Simulation summary

At the PBEsol level, tetragonal Cu2AlBSe4 [I-4] shows a static ε_r of 11.

According to HSE06, cristobalite-type AlPO4 [I-4] has a calculated smallest direct gap of 7.528 eV.

At the r2SCAN level, trigonal Ag3HF2 [P-3m1] shows a calculated bandgap of 0.0 eV.

At the BLYP level, rhombohedral In4N3Sb [R3m] (remark: doubtful: it includes the strain energy of another functional's geometry) shows a formation enthalpy of 0.2 eV per atom.